Computed values

[r2SCAN] interstitial H at the Σ3 (112)[1-10] symmetric tilt grain boundary in L12 Al3Sc, lowest-energy site, one solute atom per 1.64 nm²: solute-to-nearest-Al distance for the H solute = 1.85 Å, solute-to-nearest-Sc distance for the H solute = 1.94 Å, Bader charge of solute H = -0.89 e, Voronoi atomic volume of segregated H = 11.1 Å³